When an O atom (bonded to 1 In, 1 Ga and 1 Zn; to 1 In, 1 Ga and 2 Zn without the defect; 3.37 Å from the defect) at interstitial H (charge -1; as a hydroxyl; nearest metals Zn at 2.3 Å, Zn at 2.5 Å, Ga at 2.6 Å, Zn at 2.6 Å and Ga at 2.7 Å) in amorphous-phase InGaZnO₄ is calculated with DFT (r2SCAN) (remark: not checked against measurements; a learned potential made the glass; metals trap two of the electrons, and in HSE06 such forms are almost never as stable as charge +1; without the cell's charged background, about 0.2 eV higher per unit of positive charge; with the core hole its sign may differ), the initial-state contribution to the O 1s binding energy shift from the average over O atoms in the defect-free film is 0.03 eV and the initial-state ΔBE(O 1s) vs. the same atom without the defect is -0.86 eV. We ran DFT (r2SCAN) on an O atom (bonded to 2 In, 1 Ga and 1 Zn; 2.62 Å from the defect) at interstitial H (charge +1; as a hydroxyl; nearest metals Ga at 2.4 Å, In at 2.6 Å, In at 2.7 Å, In at 2.8 Å and In at 3.1 Å) in amorphous In-Ga-Zn oxide (In:Ga:Zn = 2:1:3) (remark: not checked against measurements; a learned potential made the glass; without the cell's charged background, about 0.2 eV higher per unit of positive charge; with the core hole its sign may differ) and found that its initial-state contribution to the O 1s binding energy shift from the average over O atoms in the defect-free film is 0.52 eV and its initial-state ΔBE(O 1s) vs. the same atom without the defect is 0.08 eV. When an O atom (bonded to 1 In and 2 Ga; to 1 In and 3 Ga without the defect; 2.12 Å from the defect) at an O vacancy (charge 0; the missing O was bonded to 2 In and 1 Ga; nearest metals In at 1.7 Å, In at 2.3 Å, Ga at 2.4 Å, Ga at 3.1 Å and Zn at 3.5 Å) in a-In–Ga–Zn–O with cation ratio In:Ga:Zn = 3:1:2 is calculated with DFT (r2SCAN) (remark: not checked against measurements; a learned potential made the glass; it may ionize in a larger cell; with the core hole its sign may differ), the initial-state contribution to the O 1s binding energy shift from the average over O atoms in the defect-free film is -0.04 eV and the initial-state ΔBE(O 1s) vs. the same atom without the defect is 0.30 eV. We ran DFT (r2SCAN) on an O atom (neighbours Ga at 1.88 Å (which has 4 O), Ga at 1.93 Å (5 O), Zn at 1.93 Å (4 O)) in a-In–Ga–Zn–O with cation ratio In:Ga:Zn = 1:3:2 (defect-free, quenched sample 1) (remark: not checked against measurements; a learned potential made the glass) and found that its initial-state contribution to the O 1s binding energy shift from the average over O atoms in the defect-free film is 0.38 eV. When an O atom (bonded to 1 In, 1 Ga and 2 Zn; 3.47 Å from the defect) at interstitial H (charge +1; as a hydroxyl; nearest metals Zn at 2.5 Å, In at 2.6 Å, Ga at 2.7 Å, In at 2.8 Å and Zn at 2.9 Å) in a-In–Ga–Zn–O with cation ratio In:Ga:Zn = 1:1:4 is calculated with DFT (r2SCAN) (remark: not checked against measurements; a learned potential made the glass; without the cell's charged background, about 0.2 eV higher per unit of positive charge; with the core hole its sign may differ), the initial-state contribution to the O 1s binding energy shift from the average over O atoms in the defect-free film is -0.11 eV and the initial-state ΔBE(O 1s) vs. the same atom without the defect is -0.08 eV. When an O atom (bonded to 2 In and 2 Ga; 3.60 Å from the defect) at an O vacancy (charge +2; the missing O was bonded to 1 In and 2 Ga; nearest metals Ga at 1.8 Å, In at 2.3 Å, Ga at 2.7 Å, Ga at 2.8 Å and In at 3.2 Å) in a-InGaO (In:Ga = 1:1) is calculated with DFT (r2SCAN) (remark: not checked against measurements; a learned potential made the glass; includes a lasting rearrangement of the glass; without the cell's charged background, about 0.2 eV higher per unit of positive charge; with the core hole its sign may differ), the initial-state contribution to the O 1s binding energy shift from the average over O atoms in the defect-free film is 0.17 eV and the initial-state ΔBE(O 1s) vs. the same atom without the defect is 0.03 eV. We ran DFT (r2SCAN) on an O atom (bonded to 1 In, 1 Ga and 1 Zn; 2.80 Å from the defect) at interstitial H (charge -1; as a hydroxyl; nearest metals Zn at 2.5 Å, In at 2.7 Å, Ga at 2.7 Å, Ga at 2.9 Å and Ga at 3.0 Å) in a-In–Ga–Zn–O with cation ratio In:Ga:Zn = 2:1:2 (remark: not checked against measurements; a learned potential made the glass; it may ionize in a larger cell; metals trap two of the electrons, and in HSE06 such forms are almost never as stable as charge +1; includes a lasting rearrangement of the glass; without the cell's charged background, about 0.2 eV higher per unit of positive charge; with the core hole its sign may differ) and found that its initial-state contribution to the O 1s binding energy shift from the average over O atoms in the defect-free film is 0.06 eV and its initial-state ΔBE(O 1s) vs. the same atom without the defect is 0.15 eV. When an O atom (neighbours In at 2.11 Å (which has 4 O), In at 2.16 Å (6 O), In at 2.17 Å (5 O), In at 2.33 Å (6 O); 2.71 Å from the defect) at interstitial H (charge -1; as H on metal; nearest metals In at 1.8 Å, In at 2.1 Å, In at 2.7 Å, Zn at 3.1 Å and Zn at 3.4 Å) in a-InZnO (In:Zn = 2:1) is calculated with DFT (r2SCAN) (remark: not checked against measurements; a learned potential made the glass; usually not the lowest form at this charge; without the cell's charged background, about 0.2 eV higher per unit of positive charge; with the core hole its sign may differ), the initial-state contribution to the O 1s binding energy shift from the average over O atoms in the defect-free film is 0.16 eV and the initial-state ΔBE(O 1s) vs. the same atom without the defect is -0.32 eV. We ran DFT (r2SCAN) on an O atom (bonded to 3 In; 3.01 Å from the defect) at an O vacancy (charge 0; the missing O was bonded to 2 In and 1 Ga; nearest metals In at 1.7 Å, In at 1.8 Å, Ga at 2.4 Å, In at 3.0 Å and Ga at 3.4 Å) in a-In–Ga–Zn–O with cation ratio In:Ga:Zn = 3:2:1 (remark: not checked against measurements; a learned potential made the glass; with the core hole its sign may differ) and found that its initial-state contribution to the O 1s binding energy shift from the average over O atoms in the defect-free film is -0.21 eV and its initial-state ΔBE(O 1s) vs. the same atom without the defect is -0.19 eV. We ran DFT (r2SCAN) on an O atom (bonded to 2 In and 1 Ga; 3.92 Å from the defect) at interstitial H (charge +1; as a hydroxyl; nearest metals Ga at 2.4 Å, Zn at 2.7 Å, In at 2.7 Å, Ga at 2.8 Å and In at 3.0 Å) in a-In–Ga–Zn–O with cation ratio In:Ga:Zn = 1:2:1 (remark: not checked against measurements; a learned potential made the glass; without the cell's charged background, about 0.2 eV higher per unit of positive charge; with the core hole its sign may differ) and found that its initial-state contribution to the O 1s binding energy shift from the average over O atoms in the defect-free film is -0.03 eV and its initial-state ΔBE(O 1s) vs. the same atom without the defect is 0.09 eV. We ran DFT (r2SCAN) on an O atom (bonded to 3 In and 1 Zn; 2.48 Å from the defect) at interstitial H (charge -1; as H on metal; nearest metals In at 1.9 Å, In at 2.0 Å, In at 2.7 Å, Zn at 2.9 Å and In at 3.2 Å) in amorphous In-Ga-Zn oxide (In:Ga:Zn = 3:1:1) (remark: not checked against measurements; a learned potential made the glass; usually not the lowest form at this charge; includes a lasting rearrangement of the glass; without the cell's charged background, about 0.2 eV higher per unit of positive charge; with the core hole its sign may differ) and found that its initial-state contribution to the O 1s binding energy shift from the average over O atoms in the defect-free film is -0.10 eV and its initial-state ΔBE(O 1s) vs. the same atom without the defect is -0.35 eV. When an O atom (bonded to 2 Ga and 2 Zn; 2.91 Å from the defect) at an O vacancy (charge 0; the missing O was bonded to 3 Ga; nearest metals Ga at 1.5 Å, Ga at 1.7 Å, Ga at 2.3 Å, Ga at 3.1 Å and Zn at 3.1 Å) in a-In–Ga–Zn–O with cation ratio In:Ga:Zn = 1:4:1 is calculated with DFT (r2SCAN) (remark: not checked against measurements; a learned potential made the glass; with the core hole its sign may differ), the initial-state contribution to the O 1s binding energy shift from the average over O atoms in the defect-free film is 0.26 eV and the initial-state ΔBE(O 1s) vs. the same atom without the defect is -0.37 eV. We ran DFT (r2SCAN) on an O atom (bonded to 3 Ga; 3.91 Å from the defect) at interstitial H (charge +1; as a hydroxyl; nearest metals Ga at 2.2 Å, Ga at 2.3 Å, Ga at 2.6 Å, Ga at 2.8 Å and Ga at 3.4 Å) in a-GaZnO (Ga:Zn = 2:1) (remark: not checked against measurements; a learned potential made the glass; without the cell's charged background, about 0.2 eV higher per unit of positive charge; with the core hole its sign may differ) and found that its initial-state contribution to the O 1s binding energy shift from the average over O atoms in the defect-free film is 0.64 eV and its initial-state ΔBE(O 1s) vs. the same atom without the defect is 0.01 eV. When an O atom (bonded to 2 In and 1 Zn; 2.97 Å from the defect) at interstitial H (charge +1; as a hydroxyl; nearest metals Ga at 2.4 Å, In at 2.7 Å, Ga at 2.8 Å, In at 2.8 Å and In at 2.8 Å) in a-In–Ga–Zn–O with cation ratio In:Ga:Zn = 4:2:3 is calculated with DFT (r2SCAN) (remark: not checked against measurements; a learned potential made the glass; without the cell's charged background, about 0.2 eV higher per unit of positive charge; with the core hole its sign may differ), the initial-state contribution to the O 1s binding energy shift from the average over O atoms in the defect-free film is -0.20 eV and the initial-state ΔBE(O 1s) vs. the same atom without the defect is 0.21 eV. We ran DFT (r2SCAN) on an O atom (bonded to 2 In and 1 Ga; 3.85 Å from the defect) at an O vacancy (charge 0; the missing O was bonded to 1 Ga and 2 Zn; nearest metals Ga at 1.6 Å, Zn at 1.6 Å, Zn at 2.8 Å, Zn at 3.0 Å and Zn at 3.3 Å) in a-In–Ga–Zn–O with cation ratio In:Ga:Zn = 2:1:1 (remark: not checked against measurements; a learned potential made the glass; with the core hole its sign may differ) and found that its initial-state contribution to the O 1s binding energy shift from the average over O atoms in the defect-free film is -0.06 eV and its initial-state ΔBE(O 1s) vs. the same atom without the defect is -0.03 eV. We ran DFT (r2SCAN) on an O atom (bonded to 1 In and 2 Ga; 2.54 Å from the defect) at an O vacancy holding one H (charge -1; as H on metal; the missing O was bonded to 1 In and 3 Ga; nearest metals In at 2.0 Å, Ga at 2.1 Å, Ga at 2.2 Å, Ga at 2.4 Å and Ga at 3.2 Å) in a-InGaO (In:Ga = 1:2) (remark: not checked against measurements; a learned potential made the glass; metals trap two of the electrons, and in HSE06 such forms are almost never as stable as charge +1; without the cell's charged background, about 0.2 eV higher per unit of positive charge; with the core hole its sign may differ) and found that its initial-state contribution to the O 1s binding energy shift from the average over O atoms in the defect-free film is 0.07 eV and its initial-state ΔBE(O 1s) vs. the same atom without the defect is -0.40 eV.